Computed values

| Crystal | Case | Method | Remark | Segregation energy from the same sort of site in bulk CuAl₂ (negative if bound) at the most stable site [eV] |
|---|---|---|---|---|
| Mn substituting for Al at the Σ5 (310)[001] symmetric tilt grain boundary in θ-CuAl2 | solute coverage 1.1 atoms/nm² | RPBE | not checked against measurements; may include another fault beside the boundary | -0.35 |